Computed values

Ca3NiMnO6 (space group R-3c, #167), 600 K | r2SCAN+U | lattice thermal conductivity (a): 2.3 W/(m K) | lattice thermal conductivity (b): 2.3 W/(m K) | lattice thermal conductivity (c): 3.5 W/(m K)
NdAl3Br12 (space group P3121) | r2SCAN+rVV10 (remark: has imaginary modes) | highest phonon frequency: 476 cm-1 | highest longitudinal phonon frequency at gamma: 476 cm-1
Zn2PdO4 (space group Imma, #74) | r2SCAN + spin-orbit coupling (remark: The undoped crystal's own electrons and holes change the coefficient by 10 μV/K or more up to 10¹⁸ per cm³ at 300 K, up to 10²⁰ at 600 K and up to 10²⁰ at 900 K, and the second set's often at heavier doping and lower temperature too. Those values, of which some even have their sign reversed, hang on the gap, and on giving electrons and holes the same relaxation time. r2SCAN usually makes a gap too narrow. HSE06 gives these bands a gap of 1.53 eV) | undoped conductivity over relaxation time (c, 300 K): 0.014 ×10¹⁸ per Ω m s | undoped conductivity over relaxation time (c, 600 K): 0.43 ×10¹⁸ per Ω m s | undoped conductivity over relaxation time (c, 900 K): 1.7 ×10¹⁸ per Ω m s
In2S3 (space group R-3c) | r2SCAN meta-GGA | rms displacement along one axis at 298 K (In): 0.101 Å | rms displacement along one axis at 298 K (S): 0.095 Å
LiIn(IO3)4 (space group P-1), holes | r2SCAN + spin-orbit coupling (remark: The holes are so heavy that they may hop rather than move in bands, which the calculation assumes) | Seebeck coefficient at 900 K (doping 1e+18 per cm³): 801 μV/K | Seebeck coefficient at 900 K (doping 1e+19 per cm³): 602 μV/K | Seebeck coefficient at 900 K (doping 1e+20 per cm³): 404 μV/K | Seebeck coefficient at 900 K (doping 1e+21 per cm³): 210 μV/K
Rb2Al2Sb2O7 (space group P-3m1, #164), electrons in the conduction band | r2SCAN + spin-orbit coupling | highest power factor over relaxation time (300 K): 7.6 ×10¹⁰ W/(m K² s) | highest power factor over relaxation time (600 K): 21 ×10¹⁰ W/(m K² s) | highest power factor over relaxation time (900 K): 31 ×10¹⁰ W/(m K² s)
TiSn7O16 (space group Immm, #71), 300 K | r2SCAN meta-GGA | lattice thermal conductivity (a): 24 W/(m K) | lattice thermal conductivity (b): 22 W/(m K) | lattice thermal conductivity (c): 25 W/(m K)
C10H6CaN4O4 (space group I4_1/amd, #141) | r2SCAN+rVV10 and r2SCAN | electron Frohlich coupling: 8.13 | mean longitudinal polar phonon: 28 meV
LiBa4CuO4(CO3)2 (space group I-42m, #121), hole transport | r2SCAN + spin-orbit coupling (remark: The undoped crystal's own electrons and holes change the coefficient by 10 μV/K or more up to 10¹⁸ per cm³ at 900 K, and the second set's often at heavier doping and lower temperature too. Those values hang on the gap, and on giving electrons and holes the same relaxation time. r2SCAN usually makes a gap too narrow. HSE06 gives these bands a gap of 2.69 eV) | Seebeck coefficient at 300 K (doping 1e+18 per cm³): 627 μV/K | Seebeck coefficient at 300 K (doping 1e+19 per cm³): 429 μV/K | Seebeck coefficient at 300 K (doping 1e+20 per cm³): 231 μV/K | Seebeck coefficient at 300 K (doping 1e+21 per cm³): 54 μV/K
orthorhombic BaNi2P4 | r2SCAN meta-GGA | phonon energy below which half of the resistivity at 77 K lies: 14 meV
manganese(IV) carbonate (space group P2_1/c, #14), 600 K | r2SCAN+U | median speed (heat carriers along the worst direction): 2.1 km/s | median lifetime (heat carriers along the worst direction): 3.8 ps
RhSbS4 (space group C2/m, #12), 300 K | r2SCAN+rVV10 | lattice thermal conductivity (a): 3.7 W/(m K) | lattice thermal conductivity (b): 41 W/(m K) | lattice thermal conductivity (c): 36 W/(m K)